[r2SCAN+rVV10] antipolar orthorhombic Pbca Hf0.5Zr0.5O2 with a beryllium cation fraction of 3.12% and a compensating oxygen-vacancy concentration of 1.56% of O sites, clamped to the polar phase's (001) plane at 0% biaxial strain, in its own lowest orientation, one quasi-random Zr16Hf15BeO63 cell: volume per cation = 33.12 Å^3, average in-plane normal stress, (σ_1 + σ_2)/2, tension positive = -1.6 GPa
[HSE06] monoclinic HfO2 in P21/c, N on O's site next to S on O's site, charge 0, spin 1/2, on the O site with 4 Hf at a mean 2.20 Å and the O site with 3 Hf at a mean 2.08 Å, about C1 symmetry, nucleus: Hf with 5 O at 2.06 to 2.25 Å, 1 N at 2.18 Å and 1 S at 2.59 Å, 2.18 Å from the atom with the most spin (remark: this charge is never the stable one): N↑ − N↓ in the atom's Voronoi cell = 0.000 electrons, spin-up minus spin-down s occupation in the atom's PAW sphere = -0.001 electrons, p-orbital spin population in the atom's PAW sphere = 0.001 electrons, integrated d spin density inside the atomic PAW sphere = -0.003 electrons
[r2SCAN] interstitial Ge in PSG, P/Si = 0.125, charge +1, mean over cells' lowest sites (remark: this method missed its lab check; the glass is a bond-switching model): first-neighbour distance of the Ge atom = 1.95 Å
[HSE06] magnesia (MgO), defect pair of a Ga dopant on a Mg site and a vacant O site, charge 0, spin 1/2, about C4v symmetry, nucleus: Mg with 6 O at 2.03 to 2.12 Å, 4.25 Å from the atom with the most spin, mean of 4 alike (remark: the isotropic part lacks core polarization): ²⁵Mg A-tensor eigenvalue closest to zero = -2.47 MHz, magnesium-25 hyperfine interaction along the principal axis of second-strongest coupling = -2.48 MHz, largest-magnitude principal value of the ²⁵Mg hyperfine tensor = -3.09 MHz